Simulation summary

| Compound | Case | Theory | Remark | Nearest C neighbour distance from the Mn solute [Å] | Nearest Ru neighbour distance from the Mn solute [Å] | Nearest Si neighbour distance from the Mn solute [Å] | Bader charge of solute Mn [e] | Hirshfeld magnetic moment of the Mn solute [Bohr magnetons] | Mn solute Voronoi volume [Å^3] |
|---|---|---|---|---|---|---|---|---|---|
| interfacial Mn at coincident Ru(0001)/3C-SiC(111) (Si-terminated) | most stable site, one solute atom per 0.76 nm², matched at 4:3 surface cells, rotated by 30°, SiC strained by 1.4% and 1.4% | r2SCAN meta-GGA | an idealized interface, with no sites tried inside the SiC | 2.64 | 2.66 | 2.80 | 0.79 | 3.63 | 14.5 |